Simulation summary

HSE06-D3(BJ)//r²SCAN+rVV10 gives the reaction Ni(OCH3)* + F* → Ni vacancy + NiF(OCH3)(g) at a top Ni atom (originally bonded to 5 F) on NiF2(110) slab (1.20 nm² cell) (remark: not checked against measurements) a desorption energy of the etch product of 5.24 eV.

DFT-r2SCAN predicts that S at a vacancy trap on the Mo sublattice of MoSi2 in I4/mmm, tetragonal (S next to 5 Si) (remark: rough, from a coarse k-mesh) has a relaxation volume of 7.3 Å³.

LAK on r²SCAN geometries gives a Zn atom (bonded to 5 O; 3.99 Å from the defect) at an O vacancy holding one H (charge -1; as H on metal; the missing O was bonded to 4 Zn; nearest metals Zn at 1.8 Å, Zn at 1.9 Å, Zn at 2.1 Å, Zn at 2.1 Å and Ga at 3.5 Å) in amorphous In-Ga-Zn oxide (In:Ga:Zn = 5:1:6) (remark: such values missed their lab check; a learned potential made the glass; it may ionize in a larger cell; metals trap two of the electrons, and in HSE06 such forms are almost never as stable as charge +1) a quadrupole coupling C_Q of ⁶⁷Zn of 20.6 MHz.

G₀W₀@r²SCAN + r²SCAN relaxation energies gives an interstitial Fe atom in HfZrO4 in P2_1, monoclinic (an ordered alloy) (remark: a lower state may be missing; less sure for a partly filled d or f shell; the host's gap may be too narrow; not converged with the cell's size; not checked against measurements) a transition level above valence band (+3/+2) of 2.29 eV and a transition level above valence band (-1/-2) of 5.05 eV.

DLPNO-CCSD(T)/CBS//B3LYP-D4 plus ωB97M-V/SMD solvation gives the hydrolysis of the Si–H bond of the silicon cluster model Si(SiH3)3-H in water (no further explicit waters, etchant at 1 mol/L, direct path with no adduct) (remark: this method missed its lab check) a Gibbs energy barrier at 25 °C (largest rise from the reactants or any minimum reached first) of 203.4 kJ/mol and a log10 of the Eyring rate per bond in s⁻¹ (25 °C, in pure water) of -22.8.

HISS predicts that a Ga dangling bond (backed by two As and one O) with an added Cl near the Al2O3/cation-terminated In0.5Ga0.5As(001) interface (0.3 Å into the In0.5Ga0.5As from interface 2, the lower cation-terminated (001) face of In0.5Ga0.5As against Al2O3) (remark: one site in one model; shallow levels aren't counted; a lower structure may be missing; the passivant also bonds to other atoms) has a stable charge across the gap of In0.5Ga0.5As of 0.00 e.

DFT-PBEsol gives RP Sr5Sn4O13 (stress-free, space group Cmc21, the ideal Ruddlesden-Popper cell's axes a ≤ b) (remark: not checked against measurements) a mean bond angle at the anions that join octahedra of 156.7 degrees and a largest deviation of a cell angle from 90° of 0.1 degrees.

r²SCAN ΔSCF on HSE06 geometries gives a Ga atom (bonded to 3 N at 1.91 to 1.94 Å and 1 Cl at 2.19 Å; bonded to the added Cl; 1.1 Å into the GaN from the interface at the Ga face (0001) of GaN) at a Ga dangling bond (backed by three N) with added Cl (charge 0; 0.1 Å into the GaN from the interface at the Ga face (0001) of GaN) in a stack of Al2SiO5 on GaN(0001) (remark: atoms' shifts narrowly missed their lab check; one small model of the interface; includes a wider rearrangement of the stack) a core-level Ga 2p binding-energy shift (relative to the mean line inside the GaN without the defect) of 0.52 eV.

DFT-r2SCAN gives substitutional B on the Si site at the Si-core 90° Shockley partial in SiC in F-43m, cubic (Burgers vector 1/6⟨112⟩, line along ⟨110⟩, glide plane (111), core structure: glide set, with the double-period reconstruction, one defect per 12.3 Å of line) (remark: this method missed its lab check in Si) a binding energy to the dislocation (positive if they attract, Fermi level at mid-gap, charge +1 at the core and -1 in the bulk) of 1.82 eV, a binding energy to the dislocation (positive if they attract, charge +1) of 3.41 eV, a binding energy to the dislocation (positive if they attract, charge 0) of 2.02 eV and a binding energy to the dislocation (positive if they attract, charge -1) of 0.68 eV.

DD-r²SCAN gives Rh at the In position in bixbyite In2O3 (on the In site with 6 O neighbours at a mean 2.18 Å, net spin 2 μB at charge +2 and 1 μB at charge +1) (remark: the carrier changes its orbital on the way; the host also self-traps holes; from an extrapolated curve; such barriers missed their lab check, and real ones can be far lower) a classical capture barrier from the configuration-coordinate curves (hole capture at charge +1) of 0.00 eV.

HSE06 on r²SCAN geometries gives a Zn atom (bonded to 4 O at 1.88 to 2.22 Å) in amorphous In-Ga-Zn oxide (In:Ga:Zn = 3:2:1) (defect-free, quenched sample 4) (remark: such values missed their lab check; a learned potential made the glass) a quadrupole coupling C_Q of ⁶⁷Zn of -29.5 MHz.

DFT-r2SCAN gives a defect pair of Se at the As position and an interstitial H atom in zincblende GaAs (charge 0, atom: Se with 3 Ga at 2.49 Å, part of the defect) a Bader charge of Se (ground state) of -0.71 e.

DFT-r2SCAN gives an O atom (bonded to 3 In; 3.07 Å from the defect) at an O vacancy holding one H (charge -1; as H on metal; the missing O was bonded to 2 In and 1 Ga; nearest metals In at 2.0 Å, Ga at 2.2 Å, In at 2.3 Å, In at 3.4 Å and Ga at 3.6 Å) in amorphous phase of In-Ga-Zn-O with 3:1:1 cation stoichiometry (remark: not checked against measurements; a learned potential made the glass; metals trap two of the electrons, and in HSE06 such forms are almost never as stable as charge +1; without the cell's charged background, about 0.2 eV higher per unit of positive charge; with the core hole its sign may differ) an initial-state O 1s binding-energy shift (relative to its element's mean in the defect-free film) of -0.61 eV and an initial-state O 1s binding-energy shift (relative to the same atom without the defect) of -0.43 eV.

DFT-r2SCAN predicts that Si3Ge:N (P-4m2, [N] = 3.8×10²⁰ cm⁻³, 3.12% of Ge sites) (ordered alloy, periodic array of neutral dopants, at the undoped r2SCAN lattice, site symmetry m, no spin-orbit coupling) (remark: not checked against measurements; another form is close in energy, and other methods may prefer it; one dopant per cell can't show mixed charge states) has a number of free carriers per dopant in the host's bands of 0.00.

DFT-r2SCAN predicts that Ti diffusion along the Σ5 (210)[001] symmetric tilt grain boundary in fcc Rh (remark: this method missed its lab check) has a segregation energy from its most stable site in bulk Rh (negative if bound) of -0.07 eV.

rev-vdW-DF2 gives the MoSSe/MoSSe bilayer (AbA BcB, bottom layer S-Mo-Se, top layer Se-Mo-S, both read upward) (at -2% biaxial strain, sites lettered from the bottom, anions in capitals) (remark: not checked against measurements) a valence band maximum relative to the vacuum above of -6.166 eV and a conduction band minimum relative to the vacuum above of -4.824 eV.

DFT-r2SCAN predicts that the 96 O atoms in amorphous In-Zn oxide (In:Zn = 2:1) (defect-free, quenched sample 3) (remark: not checked against measurements; a learned potential made the glass) has a mean initial-state O 1s binding-energy shift (of the 3 bonded to 1 In and 3 Zn, relative to the mean of all) of 0.31 eV and a mean initial-state O 1s binding-energy shift (of the 3 bonded to 4 Zn, relative to the mean of all) of 0.00 eV.

rev-vdW-DF2 gives loss of one I atom from adsorbed MoOI3 to the surface, forming MoOI2* and I*, on Si-terminated Mo5Si3(110) (remark: the barrier may be too low, as DFT didn't follow the whole path) a Mo-I distance in the transition state (breaking bond) of 3.73 Å, a magnitude of the transition state's imaginary frequency (rigid slab) of 11 cm-1, a net Bader charge on the adsorbate in the transition state of -1.32 e and a zero-point correction to the forward barrier of -0.01 eV.

DFT-r2SCAN gives Zn substituting for Hf near the a-HfO2/a-InGaZn4O7 interface (1.9 Å into the amorphous HfO2 from interface 2, at a site bonded to 8 O, Fermi level at the VBM of amorphous InGaZn4O7, against hcp Zn and hcp Hf) (remark: one site in one model; includes a wider rearrangement of the stack; not checked against measurements) a formation energy (charge -2) of 10.60 eV.

transition-state theory on r²SCAN+rVV10 gives the reaction Ga-O + NH3 → Ga-NH2 + H-O of one molecule with one Ga-O bond in amorphous Ga2O3 (at one 1.84 Å bond picked as typical, with the attacked Ga bonded to 4 O, and the leaving O to 3 Ga at angles of 114° and 114° to the bond) (remark: not checked against measurements; a learned potential made the glass; other bonds change too; includes the molecule's move from another atom, where it may react more easily; the attacked bond doesn't fully break; no tunnelling or back reaction) a log10 of the prefactor in s⁻¹ (including the zero-point term, 25 °C) of 15.3, a log10 of the prefactor in s⁻¹ (including the zero-point term, 400 °C) of 14.2 and a log10 of the prefactor in s⁻¹ (including the zero-point term, 900 °C) of 13.9.

DFT-r2SCAN predicts that an O atom (bonded to 2 In and 1 Ga at 1.91 to 2.20 Å) in In-Ga-O in the amorphous phase (In:Ga at. ratio 2:1) (defect-free, quenched sample 3) (remark: such values missed their lab check; a learned potential made the glass) has a quadrupole coupling C_Q of ¹⁷O of 3.97 MHz and a field-gradient asymmetry η of 0.67.

DFT-r2SCAN gives a defect pair of Al at the La position and N at the O position in hexagonal La2O3 (charge +4, at a 4-fold site of O, C1 symmetry, local vibrational mode: the 6th highest of 6) (remark: its lab check passed, but had no case like this) a harmonic wavenumber of 655 cm-1 and a harmonic wavenumber (¹⁵N in place of ¹⁴N at the defect's N) of 652 cm-1.

optB88-vdW//rev-vdW-DF2 gives the fragmentation of surface-bound Si3H8 into SiH3SiH2 and SiH3 adsorbates on Si-terminated CoSi2(111) after preadsorption of 9.0 × 10¹⁴ Cl atoms/cm² (1.12 nm² cell) (remark: the same calculation in rev-vdW-DF2 missed its lab check on clean surfaces' barriers; the surface itself rearranges; may include a further rebuilding of the surface; only an estimate, as no saddle converged) an activation barrier from the adsorbed reactant of 2.70 eV and an energy of the transition state relative to the gas-phase reactant of 2.18 eV.

HISS predicts that interstitial O near the interface of amorphous HfO2 on amorphous In2O3 (1.4 Å into the amorphous In2O3 from interface 1, bonded to 2 In + 1 O at charge +2, bonded to 4 In at charge -2, Fermi level at the VBM of amorphous In2O3, against O2 molecules) (remark: one site in one model; includes a wider rearrangement of the stack; the defect moves or rebonds away from this site; not converged with the cell's size; its depth differs with its charge; not checked against measurements) has a formation energy (charge +2) of -3.24 eV.